Simulation summary

At the level of a mean-field microkinetic model on RPBE//rev-vdW-DF2 (worse than guessing on published processes), ruthenium thermal ALD on the Ru(10-11) surface by alternating Ru(TMM)(CO)3 and O2 pulses (doses: 10 Pa for 2 s then 100 Pa for 10 s, with 5 s purges, tmm: trimethylenemethane) (remark: this model missed its lab check; the model has no sink for the precursor's carbon, so any that stays limits growth; saturation is unsure, as dense layers rebuild the surface; self-limited growth) shows a net areal density of Ru atoms added per cycle at 200 °C of 2.5 atoms/nm², a net areal density of Ru atoms added per cycle at 300 °C of 2.2 atoms/nm² and a net areal density of Ru atoms added per cycle at 400 °C of 1.7 atoms/nm².